With LAK on r2SCAN geometries, we obtain for an O atom (bonded to 3 Ga; to 2 Ga and 1 Zn without the defect; 1.71 Å from the defect) at interstitial H (charge -1; as a hydroxyl; nearest metals Ga at 2.4 Å, Ga at 2.4 Å, Ga at 2.6 Å, Ga at 2.9 Å and Ga at 3.0 Å) in amorphous gallium-zinc oxide (2:1 Ga:Zn) (remark: such values missed their lab check; a learned potential made the glass; metals trap two of the electrons; includes a lasting rearrangement of the glass) a quadrupole coupling C_Q of ¹⁷O of 2.88 MHz.

With LAK on r2SCAN geometries, we obtain for an O atom (bonded to 3 In and 1 Ga; 3.13 Å from the defect) at interstitial H (charge -1; as H on metal; nearest metals In at 1.8 Å, Ga at 2.0 Å, Zn at 2.0 Å, Ga at 2.8 Å and Ga at 3.1 Å) in amorphous indium gallium zinc oxide with an atomic ratio of In:Ga:Zn = 3:2:1 (remark: such values missed their lab check; a learned potential made the glass; usually not the lowest form at this charge) a quadrupole coupling C_Q of ¹⁷O of -1.59 MHz.